DFT results

According to r2SCAN+rVV10, a C atom (bonded to 2 H, C and S) of intact adsorbed BuSH on bare monoclinic-phase HfO2 (-111) substrate (adsorbate coverage of 0.76 per nm²) has a shortest C–H bond of 1.09 Å, a max. C-H bond distance of 1.10 Å, a bonded C–C distance of 1.52 Å, a C-S bond distance of 1.82 Å and a vertical distance above the highest heavy atom of the adsorbate-free surface of 2.0 Å.
At the r2SCAN+rVV10 level, a C atom (in C6H17HfN2O; bonded to 3 H and N; C-N 1.45 Å) of the adsorbed product of the step O-Hf(NEtMe)3* + H2O → O-Hf(NEtMe)2(OH)* + HNEtMe (earlier: Hf(NEtMe)4 binds at O-H and loses NEtMe as HNEtMe) on OH-terminated amorphous InGaZnO4 (6.9 OH nm⁻²) (adsorbate coverage of 0.86 per nm²) (remark: one small patch, and a learned potential made the glass; the surface is metastable, as it has a lower form; the product may have lower forms) shows a shortest C–H bond of 1.09 Å, a max. C-H bond distance of 1.10 Å and a vertical distance above the highest heavy atom of the adsorbate-free surface of 3.5 Å.
According to r2SCAN+rVV10, a C atom (bonded to 2 H, N and C; C-N 1.46 Å, C-C 1.53 Å; one of 2 alike) of intact adsorbed Zr(NEtMe)4 on adsorbate-free Si(100) with buckled Si-Si dimers in a p(2×2) arrangement (adsorbate coverage of 0.42 per nm²) (remark: partly dissociated, with a bond stretched by over 18%) has a shortest C–H bond of 1.09 Å, a max. C-H bond distance of 1.10 Å and a vertical distance above the highest heavy atom of the adsorbate-free surface of 3.5 Å.
According to r2SCAN+rVV10, a C atom (bonded to 3 H and O) of intact adsorbed MeOH on bare (10-10) β-Si3N4 (adsorbate coverage of 0.76 per nm²) has a shortest C–H bond of 1.08 Å, a max. C-H bond distance of 1.09 Å, a C-O bond distance of 1.48 Å and a vertical distance above the highest heavy atom of the adsorbate-free surface of 2.8 Å.